First-principles data

With r2SCAN+U, we obtain for AlVO$_3$ [#161] a net magnetic moment μ of 0.40 Bohr magnetons per atom. Calculations on Ru$_2$Pt [#166] with r²SCAN yield a net magnetic moment μ of 0.00 Bohr magnetons per atom. Calculations on Sr3In2P4 [Pnnm] with HSE06 yield a theoretical electronic band gap of 1.33 eV. Calculations on the (11-21) surface of MoGaGe [P3212] with r²SCAN yield an electron work function of 4.51 eV. Calculations on calcium scandate [#63] (start: r²SCAN) with G0W0 from r2SCAN yield a min. E$_g$^dir (G0W0, r2SCAN start) of 5.52 eV and a difference between the direct and fundamental band gaps (G0W0 from r2SCAN) of 0.20 eV. Calculations on the Au$_5$GeO$_4$(10$\bar{1}$) surface [#14] with r²SCAN yield a γ$_{surf}$ of 0.49 J/m2. Calculations on CaVO2 [R-3m] with HSE06 yield a theoretical min. direct gap of 3.33 eV. Calculations on BaTaS$_3$ [#194] with GGA-PBEsol yield a net magnetic moment μ of 0.00 Bohr magnetons per atom. With r²SCAN, we obtain for the (100) surface of HfNi3Ge2 [C2/m] a r²SCAN adsorption energy of H of -0.91 eV, a r²SCAN adsorption energy of S of -2.78 eV and a r2SCAN adsorption energy of H relative to that of S of 1.86 eV. With r²SCAN, we obtain for cadmium thiogallate [#12] a net magnetic moment μ of 0.00 Bohr magnetons per atom. With r²SCAN, we obtain for Pd3ErS4 [Pm-3n, No. 223] a rigidity modulus of 27 GPa and a Young's modulus E of 76 GPa. Calculations on the chalcopyrite-type zinc tin antimonide(110) surface with RPBE (remark: relaxed again to a volume 9% larger than its try's) yield a RPBE adsorption energy of H of 0.15 eV. With r2SCAN+U+rVV10, we obtain for nickel niobate [#136] a net magnetic moment μ of 0.00 Bohr magnetons per atom. With r2SCAN+rVV10, we obtain for Zr$_4$NbTe$_4$ [#87] a theoretical electronic band gap of 0.00 eV. Calculations on the Zn$_2$GeSe$_4$(102) surface [#121] with r²SCAN yield a γ$_{surf}$ of 0.46 J/m2. With HSE06, we obtain for potassium ditelluride [#194] a theoretical min. direct gap of 1.45 eV and a theoretical band gap including spin-orbit coupling of 1.18 eV.